Calculated properties

| crystal | symmetry | theory | remark | result |
|---|---|---|---|---|
| PNbO4 | Cmmm | WC | doubtful | density of states within about 0.2 eV of the Fermi level 0.064 states/eV per atom |
| β-copper monobromide | P63mc | GFN1-xTB (tight binding) | - | energy relative to the P63/mmc structure -129.3 meV/atom |